Calculated properties

gaseous C2H, name: ethynyl radical by binary-encounter-Bethe (BEB) theory on Hartree-Fock orbitals with an ωB97M-V threshold (remark: not checked against measurements) → total electron impact ionisation cross-section at 12 eV 0.0440 Å², total electron impact ionisation cross-section at 15 eV 0.568 Å², total electron impact ionisation cross-section at 20 eV 1.40 Å², total electron impact ionisation cross-section at 30 eV 2.65 Å², total electron impact ionisation cross-section at 50 eV 3.69 Å², total electron impact ionisation cross-section at 70 eV 3.91 Å²
InGaZnO4 in P2/m, H_i-O_i, ordered-cation model, N↑ − N↓ equivalent to 1 μB at q = 0 and 0 μB at q = -1 by DD-r2SCAN (remark: one charge is never the lowest (negative U)) → trap level Et − Ev (-/0) 1.98 eV, trap depth Ec − Et (-/0) 2.10 eV
pseudomorphic Ir on Co(0001) by r2SCAN+rVV10 (remark: this method missed its lab check on wetting) → wetting energy per atom for monolayer 1 (relative to unstrained bulk metal, negative if wetting is favorable) 0.43 eV, energy cost per atom of growing monolayer 2 from strain-free bulk metal 1.10 eV, energy cost per atom of growing monolayer 3 from strain-free bulk metal 0.88 eV, energy per unit area to cover the bare substrate with one monolayer taken from the bulk metal 1.32 J m-2, first-layer binding energy per atom with respect to isolated gas-phase atoms (positive if bound) 7.14 eV, energy per atom to bury the first monolayer beneath the top substrate layer 0.43 eV
polar orthorhombic (Pca21) HfO2 with Mg on 6.25% of the cation sites and compensating vacancies on 3.12% of the O sites, stress-free, one quasi-random Hf30Mg2O62 cell by r²SCAN (remark: not checked against measurements) → Hill average of the bulk modulus, KH 211 GPa, isotropic aggregate shear modulus, (GV + GR)/2 103 GPa